Computed values

r2SCAN run on amorphous germanium zirconium hafnium bismuth oxide (Zr/(Ge+Zr+Hf+Bi) = 0.21, Hf/(Ge+Zr+Hf+Bi) = 0.09, Bi/(Ge+Zr+Hf+Bi) = 0.06) (remark: a learned potential made the glass) finished: static k value = 10.7
r2SCAN+rVV10 run on amorphous lanthanum magnesium oxide (Mg/(La+Mg) = 0.25) (remark: a learned potential made the glass) finished: ρ = 5.685 g cm⁻³, Young's modulus E = 80.3 GPa, mean cation coordination number = 5.77, bond length averaged over all bonds = 2.366 Å, formation energy relative to the pure elements = -3.45 eV/atom
r2SCAN with HSE06's shift run on amorphous ZrLaON (28.3 at.% Zr, 7.5 at.% La, 57.2 at.% O and 7.1 at.% N) (remark: a learned potential made the glass) finished: computed optical band gap E_g from the Tauc plot = 4.15 eV, refractive index at a wavelength of 633 nm = 2.238
r2SCAN with HSE06's shift run on amorphous calcium aluminum silicon oxide (Al/(Ca+Al+Si) = 0.28, Si/(Ca+Al+Si) = 0.22) (remark: a learned potential made the glass) finished: computed optical band gap E_g from the Tauc plot = 5.59 eV, refractive index at a wavelength of 633 nm = 1.679
r2SCAN run on amorphous lanthanum silicon oxide (Si/(La+Si) = 0.31) (remark: a learned potential made the glass) finished: static k value = 18.6
r2SCAN+rVV10 run on amorphous La87Si13 oxide (remark: a learned potential made the glass) finished: ρ = 5.938 g cm⁻³, Young's modulus E = 78.2 GPa, mean cation coordination number = 6.28, bond length averaged over all bonds = 2.401 Å, formation energy relative to the pure elements = -3.62 eV/atom
r2SCAN+rVV10 run on amorphous AlSrON (26.4 at.% Al, 22.5 at.% Sr, 29.1 at.% O and 22 at.% N) (remark: a learned potential made the glass) finished: ρ = 3.901 g cm⁻³, Young's modulus E = 98.5 GPa, mean cation coordination number = 4.94, bond length averaged over all bonds = 2.283 Å, formation energy relative to the pure elements = -2.30 eV/atom
r2SCAN+rVV10 run on amorphous S-Ge-Se-As (29 at.% Ge, 28 at.% Se and 8 at.% As, balance S) (remark: a learned potential made the glass) finished: ρ = 3.496 g cm⁻³, Young's modulus E = 16.5 GPa, mean coordination number = 2.66, bond length averaged over all bonds = 2.316 Å, formation energy relative to the pure elements = -0.215 eV/atom
r2SCAN+rVV10 run on amorphous aluminum silicon hafnium oxide (Si/(Al+Si+Hf) = 0.28, Hf/(Al+Si+Hf) = 0.17) (remark: a learned potential made the glass) finished: ρ = 4.153 g cm⁻³, Young's modulus E = 123 GPa, mean cation coordination number = 4.71, bond length averaged over all bonds = 1.836 Å, formation energy relative to the pure elements = -3.21 eV/atom
r2SCAN+rVV10 run on amorphous Se-Ge-Te (33 at.% Ge and 17 at.% Te, balance Se) (remark: a learned potential made the glass) finished: ρ = 4.508 g cm⁻³, Young's modulus E = 18.1 GPa, mean coordination number = 2.64, bond length averaged over all bonds = 2.446 Å, formation energy relative to the pure elements = -0.138 eV/atom
r2SCAN+rVV10 run on amorphous Si0.682B0.153C0.165:H (15 at.% H, 1.953 g/cm3) (remark: a learned potential made the glass) finished: Young's modulus E = 86.2 GPa, mean coordination number = 3.89, bond length averaged over all bonds = 2.163 Å, formation energy relative to the pure elements = 0.302 eV/atom, P = -3.4 GPa
r2SCAN run on amorphous Al51Si49 oxynitride with 49% N (remark: a learned potential made the glass) finished: static k value = 8.59
r2SCAN with HSE06's shift run on amorphous Hf80Mg12Sr8 oxynitride with 6% N (remark: a learned potential made the glass) finished: computed optical band gap E_g from the Tauc plot = 4.71 eV, refractive index at a wavelength of 633 nm = 2.089
r2SCAN run on amorphous Si0.495C0.505:H (7 at.% H, 2.418 g/cm3) (remark: a learned potential made the glass) finished: static k value = 11.7
r2SCAN+rVV10 run on amorphous aluminum niobium oxide (Al0.94Nb0.06O1.56) (remark: a learned potential made the glass) finished: ρ = 3.337 g cm⁻³, Young's modulus E = 159 GPa, mean cation coordination number = 4.69, bond length averaged over all bonds = 1.826 Å, formation energy relative to the pure elements = -3.19 eV/atom
r2SCAN+rVV10 run on amorphous tantalum germanium oxide (Ge/(Ta+Ge) = 0.38) (remark: a learned potential made the glass) finished: ρ = 6.163 g cm⁻³, Young's modulus E = 74.2 GPa, mean cation coordination number = 5.04, bond length averaged over all bonds = 1.883 Å, formation energy relative to the pure elements = -2.57 eV/atom